At the DFT-PBEsol level, orthorhombic MnCdOS (space group Pmmn) (spins up-down-up-down) shows a net magnetic moment μ of 0.00 μB/atom. At the revTPSS level, cubic Mo3Cr (space group Fm-3m) (at 5 GPa) shows an electronic density of states near the Fermi level (within about 0.2 eV) of 0.568 states/eV per atom. According to DFT-PBEsol, tetragonal CuNa5O2Te (space group P4/mmm) has a lowest optical phonon frequency at Γ (imaginary shown as negative) of 92.05 cm^-1. According to PET-OMAD-S (machine-learned potential), Ti4PbSiC2 (space group P-6m2) has a formation energy of -0.76 eV/atom. According to PET-OMAD-S (machine-learned potential), monoclinic Sn4Cu2La3 (space group C2/m) (-2% biaxial strain in the (100) plane) has an average in-plane stress (tensile positive) of -1.442 GPa. According to AM05, trigonal Sc2C (discandium carbide) (space group P-3m1) (at 16 GPa) has a reflectance R at λ = 589 nm of 40.48 %, a refractive index at 589 nm of 2.582, an extinction coefficient κ (λ = 589 nm) of 2.127, a refractive index at 193 nm of 1.780 and an extinction coefficient κ (λ = 193 nm) of 1.612. At the DFT-r2SCAN level, Ru4CoPtAl6 (space group P4/mmm) (+0.5% biaxial strain in the (001) plane) shows a volume of 13.2 Å³ per atom. At the DFT-r2SCAN level, orthorhombic Cr3C2 (chrome carbide) (space group Cmcm) (+2.4% uniaxial strain along [010], other dimensions held) shows an electronic density of states near the Fermi level (within about 0.2 eV) of 0.687 states/eV per atom, an energy relative to the unstrained structure of 8.095 meV per atom and an axial stress under uniaxial loading (tensile positive) of 12.07 GPa.